Simulation summary

We ran r2SCAN on Hf5MnFe4 [P4/mmm] and found that its density of states N(E) averaged over approximately EF ± 0.2 eV is 0.318 states/eV per atom. When a sheet of InBi2Se4 [R-3m] (1 layer) is calculated with rVV10, the density of states N(E) averaged over approximately EF ± 0.2 eV is 0.690 states/eV per atom. When ScHf4Zn5 [P4/mmm] is calculated with PBEsol, the density of states N(E) averaged over approximately EF ± 0.2 eV is 0.525 states/eV per atom, the Hill shear modulus is 50.80 GPa, the isotropic Young's modulus in the Voigt–Reuss–Hill (VRH) scheme is 133.1 GPa, the stiffness matrix element C11 is 149.2 GPa, the stiffness matrix element C12 is 98.88 GPa and the stiffness matrix element C13 is 101.8 GPa. We ran r2SCAN on the (110) facet of ordered MgIn0.75Ga0.25 [P4/mmm] (6.8 Å film) and found that its density of states N(E) averaged over approximately EF ± 0.2 eV is 0.503 states/eV per atom. We ran r2SCAN on a (001)-oriented slab of BaIr4In6 (about 10 Å thick (on the ordered crystal's own axes)) and found that its density of states N(E) averaged over approximately EF ± 0.2 eV is 0.662 states/eV per atom. When the (100) facet of CuAl11 [C2/m] (21.7 Å film) is calculated with N12, the density of states N(E) averaged over approximately EF ± 0.2 eV is 0.387 states/eV per atom. When the (110) surface of Ta3Mo [Imma] (7.9 Å film) is calculated with BEEF-vdW, the density of states N(E) averaged over approximately EF ± 0.2 eV is 1.115 states/eV per atom. When the (100) facet of YbRu2Ge2 [I4/mmm] (10.5 Å film) is calculated with HSEsol (remark: doubtful), the density of states N(E) averaged over approximately EF ± 0.2 eV is 0.312 states/eV per atom. We ran PBEsol on the (001) facet of TiV2Si6 [C222] (19.1 Å film) and found that its density of states N(E) averaged over approximately EF ± 0.2 eV is 0.571 states/eV per atom. We ran r2SCAN on YSc2Pd4Zn [R-3m] and found that its density of states N(E) averaged over approximately EF ± 0.2 eV is 0.652 states/eV per atom. When the (100) surface of FePdP [P4/nmm] (10.8 Å film) is calculated with PBEsol+SOC, the density of states N(E) averaged over approximately EF ± 0.2 eV is 0.831 states/eV per atom, the maximum spin magnetic moment on a single atom is 2.017 Bohr magnetons and the largest absolute orbital contribution to an atom's magnetic moment is 0.082 Bohr magnetons. When the (100) surface of Y4ZnGa3 [Imm2] (9.9 Å film) is calculated with HSE06, the density of states N(E) averaged over approximately EF ± 0.2 eV is 0.631 states/eV per atom. We ran HSE06 on the (100) facet of SmNi2B2C [I4/mmm] (7.2 Å film) and found that its density of states N(E) averaged over approximately EF ± 0.2 eV is 0.278 states/eV per atom, its spin polarization near the Fermi level is 6.04 % and its maximum spin magnetic moment on a single atom is 5.687 Bohr magnetons. We ran HSE06 on the (110) surface of Sr4ZnIn3 [P4/mmm] (11.1 Å film) (remark: doubtful) and found that its density of states N(E) averaged over approximately EF ± 0.2 eV is 0.442 states/eV per atom. We ran r2SCAN on the (100) surface of Zr8Au [I4/mmm] (14.3 Å film) and found that its density of states N(E) averaged over approximately EF ± 0.2 eV is 1.184 states/eV per atom. When the (100) facet of Ti2Ta2Zn [Fmmm] (3.5 Å film) is calculated with r2SCAN (remark: doubtful), the density of states N(E) averaged over approximately EF ± 0.2 eV is 1.279 states/eV per atom.